| compound | theory | remark | result |
|---|---|---|---|
| diamond(001) with a ScPt overlayer | r2SCAN with HSE06 band edges | this method failed its lab check | φBn 4.28 eV; φBp 1.02 eV |
| monolayer PtSe2 on NiSi2(111) | r2SCAN+rVV10 with HSE06 band edges | this method failed a lab check: a barrier's change between two contacts, against spectra | φBn 0.63 eV; φBp 1.111 eV |
| Be5Au on β-Ga2O3(100) | r2SCAN with HSE06 band edges | this method failed its lab check | φBn -0.14 eV; φBp 4.33 eV |
| a-Al0.8Si0.2O0.36N0.83 on InAlAs2 | r2SCAN with hybrid band edges | a learned potential made the glass; this method failed its lab check | CBO (barrier for electrons) 1.475 eV; VBO (barrier for holes) 1.726 eV |
| Fd-3m zinc aluminate (110) covered by Pnnm nickel diantimonide (110) | r2SCAN+rVV10 with HSE06 band edges | this method failed a lab check: a barrier's change between two metals on one substrate | φBn 2.40 eV; φBp 3.64 eV |
| R-3m cesium oxide (0001) covered by Pnma Ru4Si3(001) | r2SCAN+rVV10 with HSE06 band edges | this method failed a lab check: a barrier's change between two metals on one substrate | φBn 1.67 eV; φBp 0.60 eV |
| Pnma dicalcium germanide (001) covered by Pm-3n V3Sn(100) | r2SCAN+rVV10 with HSE06 band edges | this method failed a lab check: a barrier's change between two metals on one substrate | φBn 0.73 eV; φBp -0.04 eV |
| monolayer PtTe2 on Rh(111) | r2SCAN+rVV10 with HSE06 band edges | this method failed a lab check: a barrier's change between two contacts, against spectra | φBn 1.062 eV; φBp -0.411 eV |
| TiRe on 3C-SiC(001) | r2SCAN with HSE06 band edges | this method failed its lab check | φBn -0.23 eV; φBp 2.45 eV |
| TiCu2Al on N-terminated diamond(111) | r2SCAN with HSE06 band edges | this method failed its lab check | φBn 3.27 eV; φBp 2.03 eV |
| F-43m SiGe(110) covered by Fm-3m rhodium(110) | r2SCAN+rVV10 with HSE06 band edges | this method failed a lab check: a barrier's change between two metals on one substrate | φBn 0.74 eV; φBp 0.27 eV |
| Fm-3m PrH2(111) on P42/mnm MgF2(110) | r2SCAN+rVV10 with HSE06 band edges | this method failed a lab check: a barrier's change between two metals on one substrate; 4f levels left out | φBn 1.93 eV; φBp 7.70 eV |
| P3121 selenium(10-10) covered by R-3m Pt2Te3(0001) | r2SCAN+rVV10 with HSE06 band edges | this method failed a lab check: a barrier's change between two metals on one substrate | φBn 0.81 eV; φBp 0.77 eV |
| rhodium(001) deposited on aluminum fluoride (01−12) | r2SCAN+rVV10 with HSE06 band edges | - | φBn 2.45 eV |
| tungsten diselenide monolayer/aluminum(100) | r2SCAN+rVV10 with HSE06 band edges | this method failed a lab check: a barrier's change between two contacts, against spectra | φBn 0.849 eV; φBp 0.90 eV |
| indium(101) deposited on sodium chloride (001) | r2SCAN+rVV10 with HSE06 band edges | - | φBn 2.73 eV |
| silicon(001) with a rhodium silicide overlayer, with Pt segregated at the interface | r2SCAN with HSE06 band edges | this method failed its lab check | φBn 0.73 eV; φBp 0.39 eV |
| a-Ti0.6Nb0.4O2.2 on InGaAs2 | r2SCAN with hybrid band edges | a learned potential made the glass; this method failed its lab check | CBO (barrier for electrons) 1.382 eV; VBO (barrier for holes) 3.10 eV |
| Fm-3m Co2MnSn(110) on Pnma LaYO3(100) | r2SCAN+rVV10 with HSE06 band edges | this method failed a lab check: a barrier's change between two metals on one substrate | φBn 3.00 eV; φBp 3.35 eV |
| P63/mmc AlTi4N3(0001) on Cmcm BaZnOS(010) | r2SCAN+rVV10 with HSE06 band edges | this method failed a lab check: a barrier's change between two metals on one substrate | φBn 0.62 eV; φBp 2.76 eV |
| La on AlGaSb2(110) | r2SCAN with HSE06 band edges | this method failed a lab check: a barrier's change between two contacts on one III–V crystal; this method failed a lab check: a barrier's change between two nitrides or other such compounds on Si or Ge | φBn 0.14 eV; φBp 0.71 eV |
| β-Ga2O3(001) with an ErGa3 overlayer | r2SCAN with HSE06 band edges | this method failed its lab check; 4f levels left out | φBn -0.04 eV; φBp 4.22 eV |
| Co(0001) on Bi2O3(−101) (bismite structure) | r2SCAN+rVV10 with HSE06 band edges | - | φBn 1.28 eV |
| I4/mmm Ca4Sb2O(001) covered by P21/m molybdenum ditelluride (001) | r2SCAN+rVV10 with HSE06 band edges | this method failed a lab check: a barrier's change between two metals on one substrate | φBn 1.51 eV; φBp -0.14 eV |